DFT results

crystal & space group & system & method & remark & result \\
\hline
Sc5BSe4 & I4/m & (001) surface, ending in Sc5BSe4 over Sc5BSe4 & r²SCAN & - & outward relaxation of surface B atoms relative to the slab center -0.23 Å; outward relaxation of surface Se atoms relative to the slab center 0.20 Å \\
hafnon (HfSiO4) & - & La substituting for Hf next to La substituting for Hf (LaHf–LaHf) & PBE0 & - & E_bind (La(Hf)[0] + La(Hf)[+] -> (La(Hf)-La(Hf))[+], energy cost of separating the pair) -0.06 eV; E_bind (La(Hf)[0] + La(Hf)[0] -> (La(Hf)-La(Hf))[0], energy cost of separating the pair) -0.03 eV; E_bind (La(Hf)[-] + La(Hf)[0] -> (La(Hf)-La(Hf))[-], energy cost of separating the pair) 0.00 eV; E_bind (La(Hf)[-] + La(Hf)[-] -> (La(Hf)-La(Hf))[2-], energy cost of separating the pair) -0.27 eV \\
SrCaMn2O6 & Pmc21 & (010) surface, ending in 2 O over O, from the bulk band edges & HSE & - & EA 5.03 eV \\
half-Heusler NiYSb(110) slab & - & NiYSb termination above NiYSb & r²SCAN & - & outward relaxation of surface Y atoms relative to the slab center -0.03 Å; outward relaxation of surface Sb atoms relative to the slab center 0.08 Å; outward relaxation of surface Ni atoms relative to the slab center -0.22 Å \\
rhombohedral GeTe & - & interstitial O (O(i)), growth conditions giving the lowest defect formation energy & r2SCAN+rVV10 with HSE06 band edges & further charges may be stable & defect formation energy E^f for a mid-gap Fermi level 1.39 eV \\
monoclinic Nb5TaC4(001) slab & C2/m & a half layer of Nb termination above Nb and C & r²SCAN & - & WF 3.27 eV \\
skutterudite CoAs3 & - & Ge substituting for As (GeAs) & HSE & - & E(-/0) - E_VBM 0.00 eV; E_CBM - E(-/0) 0.61 eV \\
trigonal TiCaTeO6 & P312 & Sb substituting for Te (SbTe) & HSE & further charges may be stable & E(0/+) - E_VBM 0.50 eV; E_CBM - E(0/+) 3.79 eV; E(-/0) - E_VBM 1.02 eV; E_CBM - E(-/0) 3.28 eV \\